Na2ZnSnSe2S2 [C2, monoclinic] by DFT-r2SCAN -> crystallographic density D_x 3.535 g/cm^3, mean NN distance 2.492 Å, lattice parameter along the a axis 14.51 Å, b-axis length 5.653 Å, cell length c 5.568 Å, ∠(a, c) of the conventional cell 111.6 deg
Hf2CuAl [Pmmm] by DFT-r2SCAN -> crystallographic density D_x 10.57 g/cm^3, mean NN distance 2.861 Å, lattice parameter along the a axis 3.111 Å, b-axis length 3.897 Å, cell length c 5.799 Å, average Hf-site bond length (12 nearest neighbors) 2.925 Å
Sc2MgS4 [R3m, rhombohedral] by DFT-r2SCAN -> crystallographic density D_x 2.531 g/cm^3, mean NN distance 2.491 Å, lattice parameter along the a axis 4.113 Å, cell length c 32.56 Å, mean radius of the first coordination shell around the sulfur site 2.554 Å
HfMoTi2Si4 [Pm, monoclinic] by DFT-r2SCAN -> crystallographic density D_x 6.652 g/cm^3, mean NN distance 2.486 Å, lattice parameter along the a axis 5.018 Å, b-axis length 3.682 Å, cell length c 6.519 Å, ∠(a, c) of the conventional cell 91.13 deg
Mg2Hg2ZnS5 [R3m] by DFT-r2SCAN -> crystallographic density D_x 4.805 g/cm^3, mean NN distance 2.449 Å, lattice parameter along the a axis 4.035 Å, cell length c 49.67 Å, average Mg-site bond length (4 nearest neighbors) 2.451 Å
Rb6Au2IBr3 [C2] by DFT-r2SCAN -> crystallographic density D_x 4.068 g/cm^3, mean NN distance 3.457 Å, lattice parameter along the a axis 8.602 Å, b-axis length 14.92 Å, cell length c 8.595 Å, ∠(a, c) of the conventional cell 109.6 deg
BaAsPN4 [Cc, monoclinic] by DFT-r2SCAN -> crystallographic density D_x 4.934 g/cm^3, mean NN distance 1.831 Å, lattice parameter along the a axis 7.380 Å, b-axis length 12.64 Å, cell length c 5.499 Å, ∠(a, c) of the conventional cell 128.2 deg
Cs4Cu4Te3Se [Cm, monoclinic] by DFT-HSE06 -> crystallographic density D_x 4.073 g/cm^3, mean NN distance 2.869 Å, lattice parameter along the a axis 11.54 Å, b-axis length 10.79 Å, cell length c 8.672 Å, ∠(a, c) of the conventional cell 109.5 deg
Ag2ZnSnS4 [I-42m] by DFT-r2SCAN -> crystallographic density D_x 4.783 g/cm^3, mean NN distance 2.411 Å, lattice parameter along the a axis 5.482 Å, cell length c 12.20 Å, average distance d_avg from Ag to the 4 nearest atoms 2.548 Å; vs experimental value: a = 5.786, c = 10.829 Å (pirquitasite, stannite type); Ag2ZnSnS4 (pirquitasite, I-4): density = 4.822 g/cm³ (calculated from X-ray cell, X-ray diffraction)
PdIrGe [P63mc, hexagonal] by DFT-r2SCAN -> crystallographic density D_x 13.46 g/cm^3, mean NN distance 2.504 Å, lattice parameter along the a axis 4.139 Å, cell length c 6.174 Å, average Ir-site bond length (10 nearest neighbors) 2.695 Å
W3PN2 [R32, rhombohedral] by DFT-r2SCAN -> crystallographic density D_x 14.16 g/cm^3, mean NN distance 2.186 Å, lattice parameter along the a axis 5.248 Å, cell length c 9.004 Å, average distance d_avg from N to the 6 nearest atoms 2.283 Å, average distance d_avg from P to the 6 nearest atoms 2.354 Å
Ca2Ag5AuGa4 [Immm] by DFT-r2SCAN -> crystallographic density D_x 7.795 g/cm^3, mean NN distance 2.762 Å, lattice parameter along the a axis 5.333 Å, b-axis length 9.016 Å, cell length c 9.705 Å, average distance d_avg from Ag to the 8 nearest atoms 2.814 Å
MnPb [P213, cubic] by DFT-r2SCAN -> crystallographic density D_x 9.727 g/cm^3, mean NN distance 2.960 Å, lattice parameter along the a axis 5.636 Å, average Pb-site bond length (13 nearest neighbors) 3.237 Å
Ge [I4/mmm, tetragonal] by DFT-r2SCAN -> crystallographic density D_x 4.987 g/cm^3, mean NN distance 2.446 Å, lattice parameter along the a axis 6.945 Å, cell length c 4.011 Å, average Ge-site bond length (4 nearest neighbors) 2.464 Å; vs experimental value: Ge (α, Fd-3m): density = 5.32 g/cm³
Hf3Ru3BP2 [P-62m, hexagonal] by DFT-r2SCAN -> crystallographic density D_x 11.78 g/cm^3, mean NN distance 2.461 Å, lattice parameter along the a axis 6.444 Å, cell length c 3.573 Å, average Hf-site bond length (11 nearest neighbors) 2.778 Å
TiTaWAl [Pmmm] by DFT-r2SCAN -> crystallographic density D_x 11.20 g/cm^3, mean NN distance 2.748 Å, lattice parameter along the a axis 3.491 Å, b-axis length 4.246 Å, cell length c 4.396 Å, average W-site bond length (14 nearest neighbors) 2.959 Å